We ran r²SCAN+rVV10 on a rearranged form of bare β-Si3N4(0001), after replacing 2 N by 3 O at 4.0 places per nm² (cell area 1.50 nm²) (remark: a rebuilt layer, which a real surface needn't reach) and found that its mean Bader charge (added O bonded to 2 Si) is -1.66 e and its mean O-Si bond length (added O bonded to 2 Si) is 1.642 Å.

When initially bare anatase TiO2(101), after replacing 7.8 O per nm² by 2 F each (1.16 nm² cell) is calculated with r²SCAN+rVV10 (remark: a rebuilt layer, which a real surface needn't reach), the mean Bader charge (added F bonded to 1 Ti) is -0.57 e and the mean F-Ti bond length (added F bonded to 1 Ti) is 1.744 Å.